Ba$_2$SrNa (Cmm2) (in the unit cell of Ba$_2$SrCa) was studied in DFT (PBEsol) (remark: doubtful), where its average Fermi velocity equals 2.814 10⁵ m/s.